Simulation summary

According to r2SCAN with HSE06 band edges, a Sb dopant on a Pb site in tetragonal lead(II) titanate (Δμ_i = 0 for all elements, relative to the elemental phases) (remark: not checked against measurements) has a formation energy for E_F in the middle of the band gap of 0.29 eV and a favored charge state for the Fermi level at the gap center of 1 e.
At the rev-vdW-DF2 with HSE06 band edges level, a B dopant on a N site in sinoite (disilicon dinitride oxide) (Δμ_i = 0 for all elements, relative to the elemental phases) (remark: not checked against measurements) shows a formation energy for E_F in the middle of the band gap of 5.07 eV and a favored charge state for the Fermi level at the gap center of -1 e.
At the rev-vdW-DF2 with HSE06 band edges level, a Ru dopant on a Ga site in zinc blende gallium monoarsenide (Δμ_i = 0 for all elements, relative to the elemental phases) (remark: not checked against measurements) shows a formation energy for E_F in the middle of the band gap of 2.22 eV and a favored charge state for the Fermi level at the gap center of 1 e.
At the HSE06 level, a Ga dopant on a Hf site in hafnium zirconate (P-1, No. 2) (ordered compound, μ_i set to the pure elements) (remark: a hybrid suits this metal reservoir poorly; not checked against measurements) shows a formation energy for E_F in the middle of the band gap of 6.45 eV, a favored charge state for the Fermi level at the gap center of -1 e and a defect formation energy of the -1 charge state for E_F at the valence band edge of 9.18 eV.
According to r2SCAN with HSE06 band edges, interstitial K in 4H-SiC (P63mc) (with the pure elements as reservoirs) (remark: a lower state may be missing; not checked against measurements) has a formation energy for E_F in the middle of the band gap of 12.17 eV and a favored charge state for the Fermi level at the gap center of 1 e.
According to rev-vdW-DF2 with HSE06 band edges, Si on In's site in zinc-blende InP (F-43m) (with the pure elements as reservoirs) (remark: not checked against measurements) has a formation energy for E_F in the middle of the band gap of 0.16 eV and a favored charge state for the Fermi level at the gap center of 1 e.
According to HSE06, F on O's site in ZrO2 (Pca21) (on the 4a site with 3 Zr + 1 O neighbours at a mean 2.23 Å, with the pure elements as reservoirs) (remark: not checked against measurements) has a formation energy for E_F in the middle of the band gap of -1.14 eV, a favored charge state for the Fermi level at the gap center of 1 e, a defect formation energy of the +1 charge state for E_F at the valence band edge of -3.90 eV and a defect formation energy of the 0 charge state for E_F at the valence band edge of 1.24 eV.
According to HSE06, a Cl dopant on an O site in tetragonal perovskite barium metatitanate (1b site, 2 Ti neighbours, mean distance 2.05 Å, μ_i = μ_i(elemental phase)) (remark: the perfect host is probably unstable at 0 K; not checked against measurements) has a formation energy for E_F in the middle of the band gap of 1.81 eV, a favored charge state for the Fermi level at the gap center of 1 e, a defect formation energy of the +1 charge state for E_F at the valence band edge of 0.13 eV and a defect formation energy of the 0 charge state for E_F at the valence band edge of 3.31 eV.
At the rev-vdW-DF2 with HSE06 band edges level, a Si interstitial in w-aluminium nitride (Δμ_i = 0 for all elements, relative to the elemental phases) (remark: a lower state may be missing; an unsure finite-size correction; not checked against measurements) shows a formation energy for E_F in the middle of the band gap of 7.77 eV and a favored charge state for the Fermi level at the gap center of 2 e.
At the r2SCAN+rVV10 with HSE06 band edges level, a Ni dopant on a Mo site in 2H-moly disulfide (Δμ_i = 0 for all elements, relative to the elemental phases) (remark: a lower state may be missing; not checked against measurements) shows a formation energy for E_F in the middle of the band gap of 4.58 eV and a favored charge state for the Fermi level at the gap center of -1 e.
At the r2SCAN+rVV10 with HSE06 band edges level, I on Te's site in ZnTe (F-43m) (with the pure elements as reservoirs) (remark: not checked against measurements) shows a formation energy for E_F in the middle of the band gap of 0.70 eV and a favored charge state for the Fermi level at the gap center of 1 e.
At the HSE06 level, an Au dopant on a B site in hexagonal boron nitride (Δμ_i = 0 for all elements, relative to the elemental phases) (remark: not checked against measurements) shows a formation energy for E_F in the middle of the band gap of 10.53 eV, a favored charge state for the Fermi level at the gap center of 0.00 e, a defect formation energy of the +1 charge state for E_F at the valence band edge of 9.70 eV, a defect formation energy of the 0 charge state for E_F at the valence band edge of 10.53 eV, a defect formation energy of the -1 charge state for E_F at the valence band edge of 13.47 eV and a defect formation energy of the -2 charge state for E_F at the valence band edge of 17.10 eV.